Computed values

Formula & Space group & Functional & avg. distance from Ti to its 12 NNs [Å] \\
\hline
Ti2Ta3Si4 & P21/c & DFT-r2SCAN & 2.952 \\